{"compound": "Ge-Ge bond cleavage in GeH2(GeH3)-GeH3 (a cluster model of germanium) by OH⁻ in aqueous solution", "system": "1 M etchant, no further explicit water, associative path", "method": "ωB97M-V/C-PCM//B3LYP-D4", "remark": "this method missed its lab check; with so few waters the separated reactants lie too high, so the etchant seems too reactive", "ΔG(separated reactants → product complex) at 25 °C [kJ/mol]": 18.7}
{"compound": "aqueous cleavage of the Si-B bond of Si(OH)3-BH3⁻ (a cluster model of boron-doped silicon) by F⁻", "system": "reactants plus 3 explicit H2O, etchant conc. 1 M, dissociative mechanism", "method": "r2SCAN-D4/SMD//B3LYP-D4", "remark": "this method missed its lab check; continuum solvation is poor at so high a charge", "ΔG(separated reactants → product complex) at 25 °C [kJ/mol]": -80.6}
{"compound": "water-induced Si–O bond scission in aqueous SiF3-OSi(OH)3 (a molecular model of SiO2)", "system": "associative route in pure H₂O, 6 explicit waters in addition to the reactants", "method": "LC-ωPBE-D3(BJ)/SMD//B3LYP-D4", "remark": "this method missed its lab check", "ΔG(separated reactants → product complex) at 25 °C [kJ/mol]": -2.4}
{"compound": "H3O⁺-mediated Si–N bond hydrolysis in SiF3–NHCH3 (SiCN cluster model) in aqueous solution", "system": "associative pathway, 3 additional explicit waters, etchant concentration 1 mol/L", "method": "DLPNO-CCSD(T)/CBS//B3LYP-D4 plus ωB97M-V/SMD solvation", "remark": "this method missed its lab check; probably too high, as the hydronium must stay beside the bond", "ΔG(separated reactants → product complex) at 25 °C [kJ/mol]": -66.4}